Simulation summary

RPBE + transition-state theory with r2SCAN vibrations predicts that hafnium–silicon divacancy in HfSi [Pnma] (remark: the same calculation in r2SCAN missed its lab check on diffusion in compounds; a lower path may exist) has a lg D of the migrating defect in the [001] direction (c axis), D in cm² s⁻¹, 300 °C of -19.5.